First-principles data

At the DFT-LDA level, a sheet of PtS2 [P-3m1] (3 layers) shows an electron effective mass of 0.36 m_e.
According to DFT (PBEsol), ordered Al0.5Ga0.5P0.25As0.5Sb0.25 [#3] has an electron effective mass of 0.09 m_e.
At the DFT (PBE) level, a sheet of Hf2SnS6 shows an electron effective mass of 0.45 m_e.
According to AM05, Mg3Hg3Se5S [#8] has an electron effective mass of 0.06 m_e.
At the DFT (PBE) level, BiSb3Se2Te4 [#8] shows an electron effective mass of 0.13 m_e.
According to rev-vdW-DF2, a two-dimensional crystal of ordered HfS0.5Se1.5 [#6] (thickness 1 layer) has an electron effective mass of 0.33 m_e.
At the r2SCAN meta-GGA level, YInScAlN4 [#8] shows an electron effective mass of 0.27 m_e.
At the rSCAN level, Na2Zn3Te4 [#215] shows an electron effective mass of 0.13 m_e.
At the DFT (PBE) level, ordered Mg0.5Zn1.5SnS1.5Se1.5 [#157] (remark: doubtful) shows an electron effective mass of 0.49 m_e.
At the PW91 level, ordered CdS0.75Te0.25 [#25] shows an electron effective mass of 0.08 m_e.
According to DFT (PBE), ordered Sc0.5Al0.25Ga0.25N [#8] has an electron effective mass of 0.41 m_e.
At the PBE+D3(BJ) level, a two-dimensional crystal of ZrSn2S6 [#12] (2-layer) shows an electron effective mass of 1.24 m_e.